First-principles data

Task: estimate the optB86b-vdW result for the face-centered cubic Hf(110) surface (4.7 Å thick film) (remark: doubtful: it includes the strain energy of another functional's geometry).
Answer: surface energy 2.00 J/m2

Task: estimate the DFT-PBEsol result for the trigonal ZnCdSSe(112̄0) surface in P3m1 (8.0 Å thick film).
Answer: electron affinity 4.02 eV

Q: What does PW91 give for rhombohedral In₂ZnGeO₆ in R3̄?
A: The calculated widest gap near the Fermi level is 1.152 eV and the calculated gap between filled and empty levels is 1.152 eV.

Task: estimate the DFT (r2SCAN) result for monoclinic NiCoFe₂B₄ in Pm (remark: doubtful).
Answer: density of states within about 0.4 eV of the Fermi level 0.456 states/eV per atom, spin polarisation near the Fermi level -13.26 % and largest spin moment on one atom 1.743 μB

Task: estimate the DFT-PBEsol result for the trigonal Al₃Pt₂(0001) surface in P3̄m1 (10.5 Å thick film).
Answer: work function 4.20 eV

Q: What does DFT (r2SCAN) give for the monoclinic AlSc₂N₃(001) surface in C2/m (5.9 Å thick film)?
A: The mean distance to the nearest neighbour is 1.952 Å, the distance between the film's outermost nuclei is 4.674 Å and the shortest distance between two atoms is 1.896 Å.

Q: What does PBE+D3 give for Sn substituting for Ga (4-fold site) in inverse spinel MgGa2O4 in Imma (1 in 16) (remark: doubtful: it includes the strain energy of another functional's geometry)?
A: The substitution energy is 2.22 eV.

Task: estimate the DFT (LDA) result for the point defect Sc_Mo in hexagonal MoTiSe₄ in P6̄m2 (1 of 4 replaced) (remark: doubtful: it includes the strain energy of another functional's geometry).
Answer: substitution energy -0.35 eV